Computed values

Within GW (G0W0@r2SCAN), Mg2AlVO6 [R3, rhombohedral] is found to have a calculated E_g of 4.09 eV.
Within r2SCAN+U, Ra2BaCoO4(O2) [C2/c, monoclinic] is found to have a calculated E_g of 1.61 eV.
Within r2SCAN, Ba2Nb5V3O12 [Cmmm, orthorhombic] is found to have a calculated E_g of 0.00 eV.
La4O4(SeO3)Se [P-1, triclinic] was studied in r2SCAN, where its calculated E_g equals 3.12 eV.